Within r²SCAN, Mn3Co4Pt (Amm2) is found to have a net moment of 1.28 μB per atom.